crystal & space group & system & functional & remark & result \\
\hline
SiH2(NHtBu)2 adsorbed on bare β-Ga2O3(010) & - & non-dissociative adsorption, θ = 0.49 nm⁻² & ωB97M-V//r²SCAN+rVV10 & not checked against measurements; the surface is metastable, as it has a lower form; at best metastable, as a reacted form is lower in r2SCAN+rVV10; a bond of the surface opens & E_ads (negative for stable adsorption) -3.61 eV \\
reaction 2 NiCp2(g) + 3 [Al(CH3)2Cl]2(g) + 31/6 H2(g) → Ni2Al3(s) + 3 Al(CH3)Cl2(g) + 4 CpH(g) + 2/3 C2H4(g) + 23/3 CH4(g) & - & - & CCSD(T) with measured sublimation enthalpies and rev-vdW-DF2's formation energy of the solid & - & reaction enthalpy ΔH at T = 298 K -2.75 eV \\
the reaction RuF5* → RuF4* + F* on Ru(0001) precovered with 13.8 Al per nm² & - & 1.02 nm² cell & rev-vdW-DF2 & this method missed its lab check on clean surfaces' barriers; further bonds break past the saddle & TS energy vs. gas-phase reactant -6.75 eV; transition-state energy relative to that on the clean surface, both referenced to the gas phase -2.61 eV \\
wurtzite ZnS with Ca on 16.7% of the cation sites & - & stress-free, one quasi-random Zn40Ca8S48 cell, uniform polarization reversal through the layered hexagonal structure & DFT (r2SCAN) & the same calculation in r2SCAN+rVV10 missed its lab check; real films switch at far lower fields & forward-switching intrinsic Ec, from the steepest gradient of the energy–polarization path 24.1 MV/cm; ideal coercive field from the steepest point of the switching energy profile, backward 24.3 MV/cm \\
amorphous LaAlO₃ network & - & reaction Al-O + H2 → Al-H + H-O of one molecule with one Al-O bond, one typical bond, r(Al–O) = 1.81 Å, CN(attacked Al) = 5 O, CN(leaving O) = 2 Al + 1 La, θ at O = 114°, 125° relative to the bond & rev-vdW-DF2 on r²SCAN+rVV10 geometries & not checked against measurements; a learned potential made the glass; other bonds change too; the search is unsure in glasses with a metal & E(pre-reaction complex) − E(empty glass) − E(free molecule) 0.96 eV \\
one Al adatom at the triangular-microfaceted B step of the Au(111) surface & - & - & DFT (PBEsol) & the adatom is metastable, as it's lower once it enters or rearranges the surface & E(step foot) − E(terrace) -0.760 eV \\
(100) HfF₄ & - & reaction Hf* + F* + Hdmae(g) → Hf(dmae)* + HF(g) (dmae = 2-dimethylaminoethoxide) at a top Hf atom (originally bonded to 6 F), A = 1.52 nm² per surface cell & r²SCAN+rVV10 & not checked against measurements & reaction energy for uptake of the ligand -1.20 eV \\
GaP & - & complex formed by an O dopant on a P site and a Mg dopant on a Ga site (O(P)–Mg(Ga)), charge -1, Cs symmetry, local vibrational mode: the 2nd highest of 3 & DFT (r2SCAN) & - & isotopic shift in harmonic frequency when the defect's ¹⁶O is replaced by ¹⁸O -25.4 cm⁻¹ \\
Zn2SnO4 (P4122) with In on 3.12% of the Zn sites (7.7×10²⁰ cm⁻³) & - & periodic array of neutral dopants, site beside 6 O, at the undoped r2SCAN lattice, site symmetry 2, no spin-orbit coupling & LAK on r²SCAN geometries & not checked against measurements; another form is close in energy, and other methods may prefer it & Fermi energy above the conduction band edge for jellium doping of the pure host to the same electron density 0.947 eV \\
Al-terminated θ-CuAl₂(001)/O-terminated α-quartz SiO₂(0001) coincidence interface with S on the Cu site & - & one impurity atom per 1.08 nm², near-coincidence match of 3:5 surface cells, in-plane rotation 15°, misfit accommodated by straining SiO₂ 3.5% and -0.4% & DFT (PBEsol) & not checked against measurements; an idealized interface, with no sites tried inside the SiO2; the partner has distorted; the solute relaxes over 1 Å off that site & segregation energy from its most stable form, off the lattice sites beside an empty Cu site, in bulk CuAl2 (negative if bound) (most stable site) -2.25 eV \\
the gas-phase dissociation Pd(OH)(hfac)⁻ → Pd(hfac) + OH⁻ & - & hfac: hexafluoroacetylacetonato & ωB97M-V//ωB97X-D3(BJ) & not checked against measurements & energy of dissociation at 0 K 3.42 eV \\
non-crystalline Ga-Zn oxide of metal composition Ga:Zn = 1:5 & - & O atom (bonded to 5 Zn; 2.00 Å from the defect) at an O vacancy (charge +2; the missing O was bonded to 4 Zn; nearest metals Zn at 1.9 Å, Zn at 2.0 Å, Zn at 2.3 Å, Zn at 2.4 Å and Ga at 2.9 Å) & HSE06 on r²SCAN geometries & such values missed their lab check; a learned potential made the glass; the sign means little, as η is near 1 & ¹⁷O QCC (C_Q) 1.67 MHz \\
monoclinic ZrO₂ & - & complex formed by a Mg dopant on a Zr site and a Cl dopant on an O site (Mg(Zr)–Cl(O)), charge +3, on the O site with 3 Zr at 2.05 to 2.16 Å, atom: O with 1 Cl at 1.65 Å, 1 Mg at 2.18 Å and 2 Zr at 2.28 to 2.72 Å, 1.7 Å from the defect & r²SCAN ΔSCF & such values missed their lab check; less sure, as charge may have moved towards the hole & oxygen 1s core-electron binding energy minus its value at the same site in the defect-free lattice 3.06 eV; ΔEB(O 1s) relative to the perfect-crystal O site average 2.84 eV; final-state term of the O 1s CLS (referenced to the equivalent site in the defect-free bulk) -0.25 eV \\
Ge on Ga's site near the interface of Si3N4 on the polar faces of GaN & - & 3.2 Å into the GaN from interface 1, the Ga face, (0001), of GaN against Si3N4 & hybrid DFT (HSE06) & one site in one model; a metastable level; this method missed its lab check & Fermi level position above the GaN VBM where the stable charge state changes between 0 and -1 3.15 eV \\
non-crystalline In–Ga–Zn oxide with [In]:[Ga]:[Zn] = 3:1:1 & - & O atom (bonded to 2 In and 1 Ga; 3.18 Å from the defect) at interstitial H (charge -1; as a hydroxyl; nearest metals Ga at 2.6 Å, Ga at 2.7 Å, In at 2.7 Å, In at 2.8 Å and In at 3.2 Å) & DFT (r2SCAN) & such values missed their lab check; a learned potential made the glass; metals trap two of the electrons, and in HSE06 such forms are almost never as stable as charge +1 & ¹⁷O QCC (C_Q) 5.40 MHz; EFG asymmetry parameter η 0.26 \\
non-crystalline In–Ga–Zn oxide with [In]:[Ga]:[Zn] = 1:2:1 & - & Zn atom (bonded to 4 O; 2.76 Å from the defect) at an O vacancy holding one H (charge +1; as H on metal; the missing O was bonded to 1 In and 2 Ga; nearest metals Ga at 1.8 Å, In at 2.3 Å, Zn at 2.8 Å, Zn at 2.8 Å and Zn at 3.1 Å) & HSE06 on r²SCAN geometries & such values missed their lab check; a learned potential made the glass & ⁶⁷Zn NQCC (C_Q) -16.5 MHz \\
p(2×2)-O/Ir(111) (0.25 ML, fcc hollow) & - & I atom (in I3Ti; bonded to Ti, and to Ir of the surface; one of 2 alike) of reacted TiI4 (split into I3Ti (on Ir and O) and I (on Ir)), coverage 0.98 × 10¹⁴ cm⁻² & r²SCAN on r²SCAN+rVV10 geometries & other products may be lower & Q_Bader of I (ground state) -0.19 e; atoms-in-molecules (AIM) charge on I with the core vacancy present and its charge counted 0.12 e; core-hole-induced increase in the adsorbate's Bader electron count (overestimates CT) 0.79; highest minus lowest initial-state I 3d5/2 core-level shift (CLS) among like atoms 0.23 eV \\
non-crystalline In-Zn oxide of metal composition In:Zn = 1:3 & - & O atom (neighbours Zn at 1.95 Å (which has 5 O), Zn at 2.00 Å (4 O), In at 2.11 Å (5 O), In at 2.28 Å (5 O); 3.44 Å from the defect) at an O vacancy holding one H (charge -1; as H on metal; the missing O was bonded to 1 In and 3 Zn; nearest metals Zn at 1.9 Å, Zn at 2.0 Å, Zn at 2.1 Å, In at 2.2 Å and Zn at 3.1 Å) & r²SCAN ΔSCF & not checked against measurements; a learned potential made the glass; it may ionize in a larger cell; metals trap two of the electrons, and in HSE06 such forms are almost never as stable as charge +1; without the cell's charged background, about 0.2 eV higher per unit of positive charge & EB(O 1s) − ⟨EB(O 1s, defect-free film)⟩ -0.40 eV \\
interstitial O near the interface of HfO2 on Ge(001) & - & 0.5 Å into the Ge from interface 1, the upper (001) face of Ge against HfO2, bonded to 2 Ge at charge +2, bonded to 1 Ge + 1 Hf at charge -2 & TASK & one site in one model; includes a wider rearrangement of the stack; the defect moves or rebonds away from this site; not converged with the cell's size; its depth differs with its charge; the same calculation in HSE06 missed its lab check & trap energy ET − EV for the 0/-2 transition, referenced to the Ge valence band 0.68 eV \\
amorphous In-Ga-Zn oxide (In:Ga:Zn = 2:3:1) & - & nearest metal to an H on metal at an O vacancy holding one H (charge -1; with two electrons trapped on metals) & LAK ΔSCF on r²SCAN geometries & not checked against measurements; a learned potential made the glass; some sites may ionize in a larger cell; some sites include a lasting rearrangement of the glass; most sites are probably less stable than at charge +1 & 1-standard-deviation spread of the Zn 2p XPS chemical shift over the 4 sites at which that atom is zinc 0.38 eV \\
bare (111)-oriented silver surface & - & ordered monolayer of the alcohol C10H5F17O (R-OH → RO* + ½ H2, R = 1H,1H,2H,2H-perfluorodecyl), surface density 3.47 molecules per nm², 1 in each cell & rev-vdW-DF2 & this kind of calculation missed its lab check & d_SAM (top uncoated-surface atom to top adsorbate atom, excl. H) 13.5 angstrom \\
non-crystalline In–Ga–Zn oxide with [In]:[Ga]:[Zn] = 2:1:3 & - & In atom (bonded to 6 O; 3.86 Å from the defect) at interstitial H (charge -1; as a hydroxyl; nearest metals In at 2.5 Å, In at 2.5 Å, Zn at 2.9 Å, In at 2.9 Å and Zn at 3.0 Å) & DFT (r2SCAN) & such values missed their lab check, which had only other elements; a learned potential made the glass; metals trap two of the electrons, and in HSE06 such forms are almost never as stable as charge +1; includes a lasting rearrangement of the glass & ¹¹⁵In nuclear quadrupole coupling constant (C_Q) 143 MHz; EFG asymmetry parameter η 0.36 \\
non-crystalline In-Ga oxide of metal composition In:Ga = 1:2 & - & O atom (neighbours Ga at 2.04 Å (which has 5 O), In at 2.14 Å (5 O), In at 2.26 Å (6 O), In at 2.26 Å (5 O); 2.24 Å from the defect) at an O vacancy (charge +2; the missing O was bonded to 3 In and 1 Ga; nearest metals In at 2.3 Å, In at 2.3 Å, Ga at 2.5 Å, In at 2.9 Å and Ga at 3.6 Å) & DFT (r2SCAN) & not checked against measurements; a learned potential made the glass; includes a lasting rearrangement of the glass; without the cell's charged background, about 0.2 eV higher per unit of positive charge; with the core hole its sign may differ & initial-state oxygen 1s core-electron binding energy minus its mean value in the film without defects 0.88 eV; O 1s binding energy shift without final-state effects, relative to the same atom in the absence of the defect 0.83 eV \\
the first transition state in the aqueous cleavage of the Ta-O bond of TaO(OH)2-OTaO(OH)2 (a cluster model of Ta2O5) by F⁻ & - & 6 further explicit waters, etchant at 1 mol/L, a path on which the metal first binds the new group; at this point: Ta-F forms & B3LYP-D4/C-PCM & - & Ta(central)–O(leaving) bond length 1.973 angstrom; magnitude of the unstable-mode frequency 82 cm⁻¹; bond-forming Ta–F distance 3.125 angstrom; angle between the forming bond and the leaving-group bond 70 ° \\
CH₂CHC* → CHCHC* + H* on Rh(100) & - & - & r²SCAN+rVV10//rev-vdW-DF2 & the same calculation in rev-vdW-DF2 missed its lab check & transition-state energy relative to the adsorbed reactant 0.71 eV \\
amorphous GeSe2 & - & reaction Ge-Se + HF → Ge-F + H-Se of one molecule with one Ge-Se bond, at one 2.41 Å bond picked as typical, with the attacked Ge bonded to 4 Se, and the leaving Se to 2 Ge at an angle of 103° to the bond & r²SCAN+rVV10 & barely checked against measurements; a learned potential made the glass; probably about 0.2 eV too low, to judge by coupled cluster on molecules; a higher saddle may lie on the way & ETS − E(lowest state of the molecule beside the bond) 1.25 eV \\
wurtzite-type ZnS with calcium substituted on 4.17% of the cation sites & - & zero pressure, single Zn₄₆Ca₂S₄₈ SQS realization, lowest switching path found with all atoms free to move independently, 48 f.u. & DFT (r2SCAN) & not checked against measurements & polarisation switching barrier 73.4 meV per formula unit \\
RuAl & Pm-3m & Mo migration by the vacancy mechanism, starting from Mo on Ru's site and a vacancy of Ru, whose lowest pair has Mo moved to Al's site & DFT (r2SCAN) & - & Bader charge of Mo in the lowest-energy configuration 0.60 e; magnetic moment of Mo in the lowest-energy state 0 μB; relaxation volume Ω_rel of the lowest-energy state 3.1 Å^3; shortest Mo-Ru distance in the lowest-energy state 2.48 angstrom; shortest Mo-Al distance in the lowest-energy state 2.72 angstrom \\
uncoated AlN(101̄0) substrate & - & ordered monolayer of the phosphonic acid C11H26NO3P (R-PO(OH)2 → RPO3H* + H*, R = 11-aminoundecyl, H* on a surface anion) & optB88-vdW on rev-vdW-DF2 geometries & not checked against measurements; a small difference, which magnifies errors; at one density or more, protons moved, so the layer isn't quite the equation's product & energy change per molecule added on taking the packing density from 2.59 to 3.24 per nm² (negative if energy is released) -8.2 eV \\
β-phase ZrF₄(1̄11) & - & ligand transfer F* + TiCl4 → Cl* + TiFCl3, which hands Cl to a top Zr atom (originally bonded to 6 F), A = 1.80 nm² per surface cell & r²SCAN+rVV10 & not checked against measurements & reactant adsorption energy before reaction (negative means binding) -0.52 eV; ΔE_rxn (separated reactants → separated products) 0.06 eV; energy of the adsorbed product state with respect to the separated reactants -0.68 eV; desorption energy of the volatile product 0.74 eV \\
aqueous species Hf(HPO₄)₂(OH)(H₂O)₂⁻ & - & pentagonal bipyramidal, singlet, ligand bound by 4 phosphoryl O, protonated at phosphoryl O ×2; ligand, in any protonation state: phosphate & B3LYP-D4/C-PCM with no outer waters & - & shortest phosphoryl O–Hf bond 2.170 angstrom; longest Hf–O(phosphoryl) distance 2.192 angstrom; bond distance between hafnium and the hydroxyl oxygen 1.986 angstrom; r_min(Hf–O_water) 2.261 angstrom; Hf–H2O bond length (max) 2.315 angstrom \\
an As dangling bond (backed by one Al, one Ga and one In) with added O near the interface of Al2O3 on As-terminated In0.5Ga0.5As(001) & - & 0.8 Å into the In0.5Ga0.5As from interface 2, the lower As-terminated (001) face of In0.5Ga0.5As against Al2O3 & DFT (r2SCAN) & one site in one model; the defect moves or rebonds away from this site; the site was built around H, so may be tight; a lower structure may be missing; the passivant also bonds to other atoms; not checked against measurements & energy change upon passivation, with atoms supplied by or released as O₂ molecules and the Fermi energy at the center of the In₀.₅Ga₀.₅As bandgap (negative when exothermic) -3.28 eV; passivation reaction energy (negative if exothermic) from H2O, releasing H2 (Fermi level at mid-gap of In0.5Ga0.5As) -0.79 eV \\